* Ti4CrFe2Ir [R3m]: SevenNet-0 (machine-learned potential) shear modulus (Hill average) 35.55 GPa, Young's modulus (Hill average) 100.9 GPa, elastic constant C11 267.6 GPa, elastic constant C12 193.7 GPa, elastic constant C13 187.3 GPa, elastic constant C33 222.8 GPa
* YHF2 [P4/mmm]: SevenNet-l3i5 (machine-learned potential) shear modulus (Hill average) 23.44 GPa, Young's modulus (Hill average) 63.60 GPa, elastic constant C11 204.6 GPa, elastic constant C12 19.85 GPa, elastic constant C13 15.01 GPa, elastic constant C33 162.2 GPa
* K3CuCr2O8 [P-3m1]: PET-OMat-S+D3(BJ) (machine-learned potential) shear modulus (Hill average) 22.02 GPa, Young's modulus (Hill average) 57.49 GPa, elastic constant C11 88.07 GPa, elastic constant C12 43.98 GPa, elastic constant C13 18.65 GPa, elastic constant C33 104.4 GPa
* GaB2N2P [P3m1]: MACE-MPA-0 (machine-learned potential) shear modulus (Hill average) 91.43 GPa, Young's modulus (Hill average) 237.9 GPa, elastic constant C11 303.0 GPa, elastic constant C12 144.5 GPa, elastic constant C13 114.5 GPa, elastic constant C33 456.3 GPa